DFT results

## MAX-phase Zr2InN, (11-20)-plane biaxial strain: +2%
PBEsol results
remark: without LO-TO splitting
highest-frequency Γ mode without LO–TO splitting: 530 cm⁻¹

## CaPd2AsP3 (Imm2, No. 44), +2.4% biaxial (001) strain at constant perpendicular cell length
PBEsol results
remark: without LO-TO splitting
highest-frequency Γ mode without LO–TO splitting: 470 cm⁻¹

## Zr2Pt2Se7Te (P3m1), +0.5% uniaxial strain along [1-100]
rVV10 results
remark: without LO-TO splitting
highest-frequency Γ mode without LO–TO splitting: 240 cm⁻¹

## Hf2Si (I4/mcm), -1.2% biaxial strain in the (001) plane
HSEsol results
remark: without LO-TO splitting
highest-frequency Γ mode without LO–TO splitting: 367 cm⁻¹

## V3B4 (Immm, No. 71)
r2SCAN results
remark: without LO-TO splitting
highest-frequency Γ mode without LO–TO splitting: 911 cm⁻¹

## NiAs-type ScTe (P63/mmc)
r2SCAN results
remark: without LO-TO splitting
highest-frequency Γ mode without LO–TO splitting: 212 cm⁻¹

## titanite-type CaGe2O5 (C2/c, No. 15), -3% axial strain in the [010] direction
r2SCAN results
remark: without LO-TO splitting
highest-frequency Γ mode without LO–TO splitting: 889 cm⁻¹

## GeAs2Te4 (R-3m, No. 166)
rVV10 results
remark: without LO-TO splitting
highest-frequency Γ mode without LO–TO splitting: 179 cm⁻¹